First-principles data

Compound & System & Functional & Remark & Result \\
\hline
1L-PtS$_{2}$ on polar 1L-Ga$_{2}$S$_{3}$ (α-In$_{2}$Se$_{3}$ type) & cells: 1×1 on 1×1, strained to fit: polar layer, polar-layer dipole: away from PtS$_{2}$, contact side: sixfold (CN = 6) & rev-vdW-DF2 & not checked against measurements & valence band maximum relative to the vacuum above -6.396 eV; conduction band minimum relative to the vacuum above -5.282 eV \\
the aqueous equilibrium [Cd(H2PO4)(H2O)5]⁺ ⇌ [Cd(HPO4)(H2O)5] + H⁺ & ligand, in any protonation state: phosphate & r²SCAN-D4/SMD//B3LYP-D4 with no outer waters and a literature proton hydration energy & the same calculation in ωB97M-V/SMD missed its lab check; the method's mean absolute error on like measurements is 4.0 log units & pKa at 25 °C 6.3 \\
hydroxylated m-ZrO$_{2}$($\bar{1}$11) with 4.5 bridging OH/nm² & methoxo(methyl)bis(methylcyclopentadienyl)hafnium adsorbed, 1.33 nm² surface unit cell, gas-phase pressure of 10 Pa & transition-state theory on r²SCAN+rVV10 & not checked against measurements; includes a rearrangement of the surface & log10 of the equilibrium fractional coverage by the intact molecule, ignoring reactions (250 °C) -3.2 \\
O at an interstitial site in amorphous In-Zn oxide (In:Zn = 5:1 at. ratio) & charge 0, as a peroxide ion, with O bonded to Zn at 2.05 Å, In at 2.30 Å, In at 2.37 Å, and O bonded to In at 2.12 Å, In at 2.23 Å, In at 2.39 Å & r²SCAN & a learned potential made the glass & O-O bond length 1.499 Å; highest harmonic wavenumber of the defect's atoms, with the host held 855 cm-1; mean Bader charge of that O -0.73 e \\